DFT results

* H_i in a-In-Zn-O (In:Zn = 1:2), 156-atom sample no. 1, Fermi level at the conduction band minimum, against ½H2: HISS (remark: a learned potential made the glass; the activation energy is too high, to judge by measurements) lowest formation energy plus long-range migration barrier (charge +1) 0.50 eV
* H at an interstitial site in amorphous In-Ga-Zn oxide (In:Ga:Zn = 4:2:3 at. ratio), 168-atom sample no. 5, Fermi level at the conduction band minimum, against ½H2: DD-PBE0 (remark: a learned potential made the glass; the activation energy is too high, to judge by measurements) lowest formation energy plus long-range migration barrier (charge +1) 0.59 eV
* hydrogen interstitial in melt-quenched amorphous InGaZnO$_{4}$ (270 K/ps), 168-atom sample no. 5, Fermi level at the conduction band minimum, against ½H2: DD-PBE0 (remark: a learned potential made the glass; the activation energy is too high, to judge by measurements; the highest saddle's energy is only estimated) lowest formation energy plus long-range migration barrier (charge +1) 0.50 eV
* H at an interstitial site in amorphous In-Ga-Zn oxide (In:Ga:Zn = 3:1:2 at. ratio), 168-atom sample no. 5, Fermi level at the conduction band minimum, against ½H2: r2SCAN (remark: a learned potential made the glass; the activation energy is too high, to judge by measurements) lowest formation energy plus long-range migration barrier (charge +1) -0.14 eV
* V_O defect in amorphous Ga-Zn oxide, Ga/Zn = 1/1, 162-atom sample no. 8, Fermi level at the conduction band minimum, against ½O2: r2SCAN (remark: a learned potential made the glass; not checked against measurements) lowest formation energy plus long-range migration barrier (charge +2) 4.63 eV
* a-Ga$_{2}$O$_{3}$:H_i, 180-atom sample no. 7, Fermi level at the conduction band minimum, against ½H2: r2SCAN (remark: a learned potential made the glass; the activation energy is too high, to judge by measurements) lowest formation energy plus long-range migration barrier (charge +1) 0.78 eV
* an O vacancy in amorphous In-Ga-Zn oxide (In:Ga:Zn = 3:1:1), 168-atom sample no. 3, Fermi level at the conduction band minimum, against ½O2: r2SCAN (remark: a learned potential made the glass; not checked against measurements) lowest formation energy plus long-range migration barrier (charge +2) 3.01 eV
* an O vacancy in amorphous In-Ga-Zn oxide (In:Ga:Zn = 2:1:3), 162-atom sample no. 1, Fermi level at the conduction band minimum, against ½O2: HISS (remark: a learned potential made the glass; not checked against measurements; corrected for the glass's own relaxation) lowest formation energy plus long-range migration barrier (charge +2) 3.59 eV